Simulation summary

According to HSE06, As-on-Ga substitution close to the Al2O3/In0.5Ga0.5As(001) interface, In0.5Ga0.5As cation-terminated (0.6 Å from interface 1 toward the In0.5Ga0.5As bulk, top cation-terminated (001) In0.5Ga0.5As/Al2O3 boundary, bonds to 2 As + 2 O) (remark: one site in one model) has a net spin moment (charge state +1) of 1 μB, a length of the As atom's shortest bond, to O (charge state +1) of 1.725 Å, an intrinsic atomic orbital (IAO) charge of the As atom (charge state +1) of 1.02 e and a largest Hirshfeld spin of one atom, on As (charge state +1) of 0.41 μB.